## (2×1) reconstruction of clean Si(001), gain peak (mostly the Ge-H stretch of GeH bonded to three Si) in the infrared difference spectrum (after less before, reacting groups only, field normal to the surface, 20 cm-1 line width) of the step SiH3CH3(g) → SiH2CH3* + H* (at neighbouring atoms of two dimers in one row (bare Ge and bare Ge)), 2.4 nm² cell
r2SCAN+rVV10 results
remark: the product may have lower forms
harm. freq.: 2055 cm^-1

## a-SiO2 (4.1 OH/nm²), band of the Hf-N stretch of N bonded to two C and Hf (mixed with the rock of CH3 bonded to C; skeletal bend at N bonded to two C and Hf; the higher in wavenumber of 2 such; one mode per cell) at the reacting site before the step O-H* + O-Hf(NEtMe)3* → (O)2Hf(NEtMe)2* + HNEtMe (earlier: Hf(NEtMe)4 binds at O-H and loses NEtMe as HNEtMe), 1.5 nm² cell
r2SCAN+rVV10 results
remark: such values missed their lab check in r2SCAN+rVV10; one small patch, and a learned potential made the glass
harm. freq.: 584 cm^-1
harmonic band position after H → D exchange: 507 cm^-1